AlH₂(BH₄) [Pban] by r2SCAN+D4 => net spin moment 0.00 μB per atom
Li₄TiS₄ [I222], spin polarisation off by r2SCAN+rVV10 => calculated band gap Eg 2.73 eV